Simulation summary

barium nickel oxide BaNiO3 (P63mc, #186), (11-20) facet, 8.4 Å thick film
functional: HSE12
calculated smallest direct gap: 2.929 eV